When Hf11Nb5N16 [#107] is calculated with r²SCAN, the volume is 11 Å^3/atom.
When BiRhO3 [Pnma] is calculated with HSE06, the volume is 13 Å^3/atom.